Relaxed structures from a DFT study of these cases:
- N on O's site with added H near the interface of amorphous SiO2 on β-Ga2O3(-201)
- N on O's site near the interface of amorphous SiO2 on β-Ga2O3(-201)

They can include metastable forms and reference structures, such as a clean host or a free molecule. Learned potentials proposed many of the starting structures, and made any amorphous part.

A periodic cell (Ga60HNO155Si33, charge +2), relaxed in r2SCAN:
250
Lattice="10.5862 0 0 0.3246 10.5813 0 0 0 27.0751" pbc="T T T"
Ga 4.087 6.831 0.297
Ga 7.987 0.597 0.359
Ga 10.261 2.892 0.616
Ga 1.751 4.767 0.678
O 9.768 1.117 0.849
O 3.504 5.163 0.871
O 5.811 7.169 0.904
O 8.042 9.402 0.897
O 1.413 3.041 1.144
O 8.97 6.543 1.051
O 2.062 0.349 1.223
Ga 6.366 8.841 1.288
O 10.762 8.888 1.262
O 6.928 1.649 1.406
O 3.026 7.997 1.38
O 4.109 2.392 1.506
O 6.281 4.481 1.486
O 5.126 10.117 1.507
O 9.064 3.861 1.561
O 0.832 5.976 1.696
Ga 4.526 4.122 2.239
Ga 0.14 0.081 2.271
Ga 5.322 1.195 2.345
Ga 7.454 3.231 2.308
Ga 6.583 6.133 2.344
Ga 9.03 8.456 2.258
Ga 2.438 2.088 2.42
Ga 1.455 7.563 2.419
Ga 3.512 9.612 2.395
Ga 9.687 5.461 2.531
O 7.192 7.998 2.97
O 0.78 1.513 3.335
O 1.707 9.322 3.327
O 9.524 10.045 3.264
O 5.771 2.882 3.444
O 2.976 3.672 3.421
O 7.944 5.302 3.44
O 5.07 5.683 3.396
O 10.034 7.286 3.412
O 3.493 0.759 3.452
O 6.359 0.104 3.64
O 8.522 2.274 3.657
O 10.702 4.376 3.735
O 4.525 8.552 3.669
O 2.299 6.543 3.787
Ga 8.038 0.59 4.168
Ga 10.219 2.679 4.209
Ga 1.823 4.825 4.229
Ga 6.189 9.04 4.249
Ga 4.024 6.892 4.25
Ga 1.534 9.435 5.22
Ga 3.393 0.954 5.3
Ga 5.586 3.091 5.254
Ga 7.766 5.235 5.288
Ga 9.931 7.333 5.278
O 5.076 1.425 5.873
O 7.272 3.562 5.857
O 9.452 5.663 5.889
O 1.024 7.782 5.858
O 3.208 9.856 5.851
O 0.049 0.046 6.022
O 7.886 0.716 6.043
O 6.571 6.453 5.977
O 8.727 8.529 5.988
O 2.226 2.152 6.073
O 10.076 2.818 6.08
O 4.432 4.254 6.091
O 1.66 4.928 6.095
O 3.829 7.045 6.097
O 6.009 9.182 6.076
Ga 9.39 10.054 7.044
Ga 6.099 0.349 7.087
Ga 0.676 1.565 7.1
Ga 8.31 2.46 7.061
Ga 2.847 3.69 7.091
Ga 10.485 4.558 7.11
Ga 5.039 5.834 7.056
Ga 2.069 6.68 7.092
Ga 7.204 7.935 7.081
Ga 4.224 8.82 7.118
O 9.482 1.22 8.108
O 6.75 1.889 8.112
O 3.264 5.418 8.119
O 0.531 6.084 8.132
O 5.44 7.566 8.082
O 2.68 8.213 8.119
O 7.614 9.682 8.075
O 4.86 10.369 8.123
O 1.079 3.321 8.165
O 8.928 3.968 8.162
O 1.693 0.502 8.342
O 6.103 4.793 8.255
O 8.249 6.841 8.283
O 10.408 8.96 8.263
O 3.853 2.628 8.364
Ga 5.548 3.122 8.719
Ga 9.941 7.282 8.834
Ga 7.773 5.181 8.909
Ga 1.507 9.403 8.866
Ga 3.374 0.945 8.969
Ga 5.272 7.644 9.943
Ga 7.455 9.764 9.938
Ga 9.279 1.364 9.977
Ga 0.949 3.396 10.041
Ga 3.122 5.493 9.974
O 6.993 8.052 10.409
O 9.173 10.21 10.4
O 4.816 5.947 10.483
O 0.405 1.735 10.586
H 6.763 3.115 10.623
O 5.772 3.322 10.617
O 2.651 3.828 10.623
O 9.832 7.294 10.693
O 4.178 8.889 10.686
O 1.329 9.424 10.714
O 3.166 1.116 10.803
O 7.657 5.234 10.786
O 2.014 6.736 10.758
O 6.014 0.272 10.875
O 10.366 4.532 10.971
N 8.129 2.388 11.119
Ga 7.999 7.006 11.613
Ga 10.214 9.154 11.617
Ga 0.484 6.148 11.708
Ga 2.678 8.319 11.734
Ga 5.754 4.954 11.845
Ga 1.457 0.677 11.88
Ga 4.697 10.413 11.914
Ga 8.764 4.034 11.988
Ga 6.6 1.613 12.118
Ga 3.514 2.765 12.069
O 8.649 8.61 12.482
O 10.4 0.114 12.685
O 4.844 1.601 12.721
O 6.37 6.5 12.652
O 2.96 9.992 12.669
O 4.212 4.388 12.812
O 0.722 7.848 12.832
O 1.931 2.255 12.964
O 1.44 5.118 13.011
O 8.99 5.902 12.962
O 3.64 7.25 12.995
O 6.959 3.729 13.191
O 5.686 9.368 13.219
O 9.698 2.97 13.39
O 7.551 0.633 13.482
Ga 9.292 1.193 13.586
Ga 3.102 5.653 13.623
Ga 7.466 9.406 13.594
Ga 0.844 3.521 13.747
Ga 5.345 7.628 13.736
Si 8.444 6.543 14.439
Si 0.583 7.875 14.468
O 7.386 7.795 14.57
Si 6.988 3.891 14.843
O 9.794 7.239 15.044
O 0.895 9.38 14.96
O 1.677 6.843 15.058
O 7.841 5.236 15.205
O 4.793 7.229 15.41
O 9.369 0.546 15.519
O 7.658 2.543 15.498
O 5.511 3.998 15.517
O 0.732 4.18 15.451
O 3.142 5.134 15.632
Si 1.503 5.483 15.962
Si 0.577 10.451 16.115
O 1.233 1.137 16.302
Si 8.117 1.296 16.405
O 3.271 2.787 16.425
Si 4.191 4.106 16.426
O 6.937 0.292 16.846
Si 4.845 8.037 16.769
O 3.912 9.393 16.835
O 6.386 8.467 17.117
Si 2.173 2.019 17.33
O 0.954 5.933 17.38
O 0.458 9.597 17.452
O 8.948 1.721 17.698
O 4.464 4.595 17.943
O 4.244 7.163 18.009
Si 6.783 9.76 17.99
O 8.11 4.131 18.171
O 3.081 1.081 18.25
O 1.315 2.962 18.326
Si 3.835 10.123 18.298
O 9.144 6.419 18.701
Si 4.865 5.925 18.828
O 6.471 6.12 18.794
Si 10.763 6.273 18.769
O 5.4 10.123 18.808
Si 8.472 2.724 18.871
Si 0.989 9.227 18.956
O 8.027 9.5 18.995
Si 7.898 5.456 19.093
O 2.579 9.468 19.119
O 0.751 7.673 19.28
O 7.095 2.168 19.524
Si 0.644 3.45 19.739
O 0.554 5.063 19.754
O 9.738 2.825 19.86
O 10.551 10.11 19.861
O 4.297 5.916 20.339
Si 9 9.782 20.276
O 7.889 4.957 20.629
Si 6.919 1.549 21.028
O 8.057 0.421 21.111
O 1.45 3.039 21.051
O 5.442 0.925 21.223
O 9.104 8.534 21.303
O 3.286 10.311 21.727
Si 4.381 5.599 21.948
Si 7.285 4.346 22.011
O 7.311 2.727 22.056
Si 4.134 0.816 22.171
O 5.725 4.729 22.162
O 3.538 2.293 22.302
Si 2.333 3.343 22.37
O 3.022 4.804 22.35
O 0.876 8.797 22.547
Si 9.816 8.649 22.764
Si 2.15 9.791 22.829
O 4.506 6.886 22.934
O 8.252 4.915 23.163
O 1.174 0.589 23.337
O 9.257 10 23.488
O 9.31 7.343 23.581
O 4.643 0.422 23.654
O 1.413 3.122 23.717
O 3.064 9.194 24.021
Si 8.255 6.216 24.122
O 6.72 6.643 24.259
Si 0.875 1.748 24.394
Si 5.2 7.153 24.406
O 9.879 1.618 24.732
Si 4.401 9.888 24.656
O 5.478 8.718 24.794
Si 8.968 0.246 24.873
O 8.702 5.79 25.603
O 4.255 6.589 25.584
O 7.645 0.712 25.651
O 1.596 1.47 25.843
O 9.913 9.713 25.909
O 4.049 10.554 26.096
O 0.23 7.232 26.304
O 1.798 9.391 26.331
Si 2.226 0.204 26.654
O 10.708 4.634 26.705
Si 9.779 6.043 26.748
Si 0.364 8.788 26.677

A periodic cell (Ga60HNO155Si33, charge +3, net moment 1 μB), relaxed in r2SCAN:
250
Lattice="10.5862 0 0 0.3246 10.5813 0 0 0 27.0751" pbc="T T T"
Ga 8.018 0.571 0.347
Ga 4.131 6.797 0.268
Ga 10.309 2.874 0.567
Ga 1.785 4.76 0.666
O 9.792 1.106 0.848
O 3.544 5.14 0.892
O 5.848 7.143 0.894
O 8.078 9.382 0.901
O 8.992 6.523 1.049
O 1.462 3.027 1.134
O 2.1 0.366 1.215
Ga 6.402 8.812 1.253
O 10.787 8.881 1.255
O 6.95 1.609 1.408
O 3.073 7.975 1.352
O 4.176 2.38 1.541
O 9.12 3.83 1.546
O 6.312 4.461 1.479
O 5.173 10.104 1.495
O 0.866 5.96 1.683
Ga 7.488 3.215 2.236
Ga 0.147 0.059 2.255
Ga 4.586 4.198 2.284
Ga 6.659 6.108 2.313
Ga 9.066 8.429 2.252
Ga 3.548 9.585 2.347
Ga 5.416 1.109 2.41
Ga 1.507 7.536 2.39
Ga 2.396 2.062 2.453
Ga 9.729 5.44 2.51
O 7.232 7.968 2.961
O 0.773 1.493 3.34
O 1.76 9.299 3.292
O 9.551 10.025 3.269
O 3.534 0.768 3.426
O 5.709 2.825 3.429
O 3.018 3.644 3.384
O 7.997 5.281 3.439
O 5.146 5.691 3.414
O 10.078 7.267 3.406
O 8.503 2.271 3.644
O 6.407 0.058 3.681
O 0.16 4.36 3.72
O 4.558 8.556 3.666
O 2.353 6.517 3.767
Ga 8.082 0.579 4.179
Ga 10.199 2.686 4.178
Ga 1.866 4.805 4.209
Ga 4.068 6.887 4.239
Ga 6.241 8.979 4.252
Ga 1.591 9.373 5.17
Ga 3.454 0.903 5.29
Ga 5.604 3.05 5.267
Ga 7.796 5.193 5.279
Ga 9.966 7.29 5.265
O 5.124 1.375 5.882
O 7.29 3.521 5.857
O 9.482 5.628 5.891
O 1.058 7.746 5.857
O 3.24 9.821 5.857
O 0.428 10.571 5.941
O 6.619 6.392 6.024
O 8.758 8.485 5.987
O 7.926 0.71 6.06
O 2.292 2.104 6.074
O 10.087 2.786 6.056
O 4.448 4.224 6.076
O 1.694 4.88 6.077
O 3.888 7.005 6.081
O 6.053 9.139 6.081
Ga 0.717 1.523 6.984
Ga 2.111 6.608 7.029
Ga 9.442 10.008 6.967
Ga 6.129 0.342 7.13
Ga 8.318 2.434 7.1
Ga 2.9 3.648 7.115
Ga 10.51 4.525 7.096
Ga 5.082 5.764 7.078
Ga 7.239 7.899 7.107
Ga 4.305 8.764 7.07
O 9.626 1.107 8.032
O 1.09 3.284 8.137
O 3.286 5.392 8.097
O 0.563 6.065 8.134
O 5.488 7.527 8.082
O 2.785 8.1 8.096
O 7.653 9.676 8.083
O 4.866 10.332 8.128
O 6.786 1.868 8.196
O 8.954 3.931 8.166
O 6.1 4.709 8.333
O 8.273 6.815 8.315
O 10.455 8.96 8.269
O 1.665 0.46 8.406
O 3.907 2.594 8.383
Ga 9.965 7.269 8.844
Ga 1.638 9.243 8.814
Ga 7.783 5.145 8.91
Ga 3.393 0.93 8.977
Ga 5.579 3.064 8.969
Ga 10.203 0.581 9.694
Ga 3.076 5.608 9.933
Ga 5.269 7.682 9.929
Ga 7.451 9.886 9.935
Ga 0.854 3.473 9.992
H 8.204 2.348 10.119
O 6.959 8.169 10.429
O 4.767 6.006 10.482
O 9.113 10.368 10.523
O 2.541 3.968 10.568
O 4.092 8.899 10.634
O 1.1 9.685 10.556
O 0.464 1.828 10.694
O 1.961 6.884 10.719
O 9.799 7.357 10.703
O 3.253 1.21 10.84
O 7.605 5.25 10.78
O 5.933 0.357 10.863
O 5.483 3.239 10.854
O 10.315 4.623 10.933
N 8.078 2.543 11.113
Ga 7.94 7.055 11.592
Ga 0.456 6.212 11.697
Ga 10.156 9.203 11.696
Ga 5.712 4.958 11.812
Ga 2.682 8.308 11.826
Ga 3.478 2.952 11.905
Ga 4.642 10.334 11.852
Ga 6.494 1.83 11.977
Ga 8.758 4.15 12.018
Ga 1.458 0.792 12.064
O 8.604 8.645 12.513
O 6.348 6.504 12.634
O 2.894 9.996 12.628
O 4.712 1.591 12.728
O 10.375 0.179 12.75
O 4.169 4.443 12.85
O 0.723 7.937 12.824
O 8.962 5.959 12.947
O 1.976 2.374 12.98
O 1.413 5.196 12.989
O 3.649 7.266 13.027
O 6.924 3.716 13.199
O 5.625 9.384 13.186
O 7.461 0.747 13.367
O 9.682 3.029 13.352
Ga 7.403 9.512 13.55
Ga 9.205 1.268 13.584
Ga 0.817 3.597 13.742
Ga 3.075 5.692 13.682
Ga 5.378 7.628 13.774
Si 8.389 6.61 14.421
Si 0.551 7.934 14.476
O 7.325 7.865 14.543
Si 6.951 3.924 14.849
O 9.743 7.309 15.01
O 0.866 9.429 14.975
O 1.633 6.883 15.053
O 7.789 5.291 15.171
O 0.683 4.245 15.439
O 4.764 7.24 15.428
O 9.302 0.577 15.503
O 7.631 2.582 15.507
O 5.47 4.03 15.516
O 3.098 5.18 15.655
Si 1.458 5.532 15.98
Si 0.52 10.505 16.121
O 1.172 1.196 16.289
Si 8.079 1.334 16.425
O 3.23 2.821 16.4
Si 4.153 4.137 16.435
Si 4.81 8.056 16.787
O 3.867 9.404 16.84
O 6.893 0.338 16.862
O 6.349 8.503 17.116
Si 2.135 2.059 17.317
O 0.904 5.987 17.387
O 0.404 9.654 17.459
O 8.943 1.751 17.697
O 4.426 4.614 17.952
O 4.214 7.181 18.027
Si 6.74 9.792 18
O 3.044 1.111 18.221
O 8.113 4.157 18.177
O 1.3 3.017 18.318
Si 3.79 10.152 18.297
O 9.11 6.454 18.722
Si 4.839 5.94 18.843
O 6.443 6.128 18.786
Si 10.728 6.316 18.791
O 5.353 10.15 18.81
Si 8.478 2.752 18.882
Si 0.938 9.278 18.965
O 7.984 9.524 19
Si 7.873 5.477 19.102
O 2.529 9.519 19.122
O 0.71 7.722 19.287
O 7.104 2.186 19.525
Si 0.646 3.49 19.746
O 0.54 5.104 19.765
O 9.745 2.851 19.869
O 10.497 10.154 19.87
Si 8.951 9.798 20.288
O 4.282 5.925 20.357
O 7.858 4.973 20.634
Si 6.887 1.576 21.026
O 1.479 3.071 21.04
O 7.984 0.411 21.139
O 5.384 1.008 21.183
O 9.086 8.538 21.298
O 3.258 10.352 21.723
Si 7.267 4.359 22.02
Si 4.37 5.617 21.968
O 7.296 2.742 22.06
Si 4.118 0.841 22.175
O 5.709 4.741 22.187
O 3.504 2.299 22.408
Si 2.316 3.369 22.393
O 3.011 4.827 22.382
O 0.872 8.814 22.529
Si 9.816 8.65 22.75
Si 2.136 9.815 22.824
O 4.513 6.912 22.944
O 8.244 4.924 23.166
O 1.146 0.598 23.358
O 9.251 9.995 23.483
O 4.696 0.369 23.611
O 9.336 7.34 23.576
O 1.354 3.151 23.715
O 3.057 9.219 24.013
Si 8.267 6.227 24.116
O 6.745 6.694 24.261
Si 0.831 1.772 24.389
Si 5.208 7.15 24.419
Si 4.4 9.897 24.647
O 9.837 1.632 24.732
Si 8.953 0.24 24.861
O 5.431 8.705 24.886
O 8.721 5.785 25.596
O 4.281 6.506 25.572
O 7.629 0.681 25.655
O 1.535 1.5 25.859
O 9.927 9.722 25.904
O 3.709 0.056 26.057
O 0.248 7.231 26.301
O 1.813 9.402 26.336
Si 2.214 0.233 26.63
O 0.16 4.625 26.69
Si 9.802 6.034 26.734
Si 0.377 8.789 26.662

A periodic cell (Ga60HNO155Si33, charge +4), relaxed in r2SCAN:
250
Lattice="10.5862 0 0 0.3246 10.5813 0 0 0 27.0751" pbc="T T T"
Ga 4.118 6.807 0.31
Ga 8.01 0.575 0.362
Ga 10.292 2.87 0.586
Ga 1.777 4.749 0.655
O 9.786 1.101 0.844
O 3.53 5.14 0.874
O 5.845 7.143 0.901
O 8.07 9.382 0.9
O 8.995 6.51 1.042
O 2.076 0.348 1.219
O 1.435 3.035 1.15
Ga 6.394 8.819 1.274
O 10.778 8.876 1.254
O 6.95 1.633 1.406
O 3.051 7.981 1.357
O 4.137 2.372 1.51
O 6.314 4.458 1.486
O 5.152 10.098 1.482
O 9.1 3.833 1.559
O 0.856 5.963 1.671
Ga 4.554 4.101 2.24
Ga 0.163 0.069 2.262
Ga 5.347 1.168 2.347
Ga 7.484 3.214 2.31
Ga 6.628 6.115 2.341
Ga 9.057 8.451 2.268
Ga 2.457 2.066 2.417
Ga 1.482 7.545 2.398
Ga 3.543 9.59 2.369
Ga 9.718 5.442 2.522
O 7.224 7.973 2.968
O 0.804 1.5 3.331
O 1.749 9.295 3.296
O 9.549 10.038 3.264
O 3.528 0.734 3.444
O 3.012 3.642 3.422
O 7.978 5.271 3.443
O 5.113 5.652 3.388
O 10.069 7.268 3.405
O 5.805 2.856 3.455
O 6.388 0.08 3.632
O 8.541 2.265 3.651
O 0.154 4.369 3.725
O 4.555 8.531 3.659
O 2.333 6.518 3.769
Ga 8.06 0.582 4.17
Ga 10.239 2.675 4.188
Ga 1.863 4.799 4.229
Ga 4.064 6.862 4.233
Ga 6.222 9.014 4.243
Ga 1.596 9.376 5.174
Ga 3.459 0.905 5.293
Ga 5.63 3.059 5.279
Ga 7.81 5.194 5.296
Ga 9.977 7.292 5.272
O 5.133 1.382 5.876
O 7.315 3.524 5.877
O 9.499 5.629 5.89
O 1.074 7.743 5.856
O 3.243 9.819 5.863
O 0.426 10.575 5.925
O 7.92 0.714 6.047
O 6.626 6.393 6.027
O 8.767 8.486 5.987
O 2.304 2.099 6.094
O 10.109 2.796 6.06
O 4.462 4.219 6.089
O 1.709 4.879 6.095
O 3.898 6.99 6.077
O 6.057 9.148 6.074
Ga 0.716 1.523 6.969
Ga 2.127 6.598 7.041
Ga 9.438 10.018 6.956
Ga 6.131 0.35 7.132
Ga 8.332 2.438 7.12
Ga 2.912 3.639 7.138
Ga 10.522 4.529 7.115
Ga 5.094 5.765 7.091
Ga 7.248 7.908 7.107
Ga 4.319 8.761 7.06
O 9.619 1.112 8.015
O 3.31 5.383 8.12
O 0.572 6.082 8.13
O 5.503 7.537 8.086
O 2.814 8.088 8.09
O 7.66 9.692 8.079
O 4.849 10.339 8.116
O 6.794 1.869 8.195
O 1.112 3.287 8.153
O 8.967 3.942 8.172
O 6.108 4.708 8.339
O 8.282 6.821 8.312
O 10.465 8.974 8.27
O 1.612 0.453 8.416
O 3.921 2.578 8.397
Ga 9.97 7.279 8.846
Ga 1.657 9.209 8.805
Ga 7.791 5.151 8.914
Ga 3.366 0.919 8.987
Ga 5.595 3.055 8.985
Ga 10.276 0.551 9.64
Ga 5.305 7.723 9.939
Ga 7.482 9.941 9.938
Ga 0.903 3.472 10.011
Ga 3.136 5.575 9.969
H 8.263 2.235 10.322
O 7.003 8.211 10.416
O 4.83 6.027 10.494
O 9.184 10.344 10.505
O 2.594 3.936 10.609
O 1.181 9.622 10.562
O 0.419 1.836 10.704
O 2.02 6.871 10.72
O 9.834 7.367 10.706
O 4.152 8.945 10.662
O 5.949 0.443 10.803
O 3.15 1.169 10.815
O 5.511 3.295 10.849
O 7.623 5.299 10.779
O 10.347 4.659 10.884
N 8.168 2.467 11.307
Ga 7.975 7.1 11.585
Ga 0.512 6.213 11.692
Ga 10.213 9.17 11.699
Ga 2.723 8.34 11.789
Ga 5.745 4.967 11.867
Ga 4.689 10.462 11.917
Ga 3.535 2.903 12.001
Ga 8.77 4.211 11.968
Ga 1.504 0.792 12.062
Ga 6.41 1.923 12.058
O 8.632 8.667 12.526
O 6.354 6.579 12.617
O 10.409 0.179 12.702
Ga 9.116 1.437 12.735
O 2.936 10.001 12.662
O 4.721 1.618 12.784
O 0.742 7.916 12.824
O 4.17 4.49 12.863
O 8.943 5.981 12.941
O 1.972 2.371 12.995
O 1.421 5.188 13.001
O 3.652 7.295 13.03
O 6.863 3.768 13.216
O 5.69 9.423 13.188
O 7.493 0.774 13.335
O 9.689 3.117 13.309
Ga 7.471 9.572 13.594
Ga 3.067 5.724 13.71
Ga 0.814 3.587 13.768
Ga 5.369 7.695 13.758
Si 8.406 6.59 14.432
Si 0.566 7.926 14.479
O 7.344 7.866 14.545
Si 6.943 3.904 14.875
O 9.763 7.282 15.019
O 0.89 9.414 14.957
O 1.651 6.864 15.05
O 7.782 5.286 15.179
O 4.778 7.242 15.407
O 7.625 2.569 15.502
O 0.687 4.239 15.464
O 9.213 0.369 15.617
O 5.466 4.022 15.557
O 3.102 5.169 15.692
Si 1.462 5.526 16
Si 0.448 10.463 16.113
O 1.099 1.173 16.298
Si 8.08 1.284 16.376
O 3.199 2.797 16.424
Si 4.143 4.102 16.462
Si 4.799 8.043 16.779
O 3.85 9.381 16.836
O 6.819 0.372 16.861
O 6.338 8.499 17.114
Si 2.071 2.028 17.302
O 0.907 6.001 17.401
O 0.481 9.562 17.443
O 8.892 1.748 17.684
O 4.416 4.58 17.983
O 4.205 7.152 18.005
Si 6.726 9.817 17.977
O 2.982 1.075 18.218
O 8.086 4.173 18.176
O 1.267 2.992 18.326
Si 3.769 10.127 18.29
O 9.108 6.458 18.732
Si 4.831 5.922 18.839
O 6.431 6.139 18.794
Si 10.726 6.304 18.806
O 5.331 10.135 18.802
Si 8.44 2.75 18.852
Si 0.949 9.239 18.96
O 7.969 9.538 18.98
Si 7.862 5.488 19.104
O 2.545 9.478 19.156
O 0.72 7.694 19.343
O 7.062 2.207 19.52
Si 0.604 3.465 19.744
O 0.518 5.08 19.77
O 10.499 10.136 19.841
O 9.696 2.845 19.862
Si 8.948 9.805 20.255
O 4.272 5.927 20.356
O 7.839 4.988 20.641
Si 6.878 1.576 21.011
O 1.431 3.049 21.049
O 7.998 0.432 21.107
O 5.384 0.979 21.186
O 9.063 8.552 21.281
O 3.242 10.348 21.717
Si 7.252 4.355 22.013
Si 4.349 5.6 21.954
O 7.268 2.738 22.061
Si 4.101 0.838 22.155
O 5.692 4.735 22.198
O 3.494 2.301 22.373
Si 2.288 3.36 22.381
O 2.988 4.819 22.369
O 0.85 8.819 22.519
Si 9.793 8.657 22.729
Si 2.118 9.808 22.814
O 4.506 6.891 22.947
O 8.225 4.92 23.166
O 1.149 0.591 23.371
O 9.228 9.996 23.476
O 4.661 0.387 23.612
O 9.313 7.345 23.558
O 1.352 3.143 23.72
O 3.046 9.195 23.994
Si 8.267 6.225 24.109
O 6.737 6.686 24.277
Si 0.83 1.768 24.399
Si 5.205 7.152 24.41
Si 4.371 9.899 24.636
O 9.832 1.62 24.735
O 5.429 8.715 24.846
Si 8.95 0.232 24.859
O 8.718 5.784 25.588
O 4.271 6.563 25.59
O 7.624 0.671 25.659
O 1.534 1.5 25.866
O 9.914 9.708 25.896
O 3.695 0.031 26.054
O 0.245 7.224 26.294
O 1.797 9.404 26.321
Si 2.203 0.231 26.642
O 0.143 4.615 26.687
Si 9.801 6.028 26.731
Si 0.368 8.781 26.665
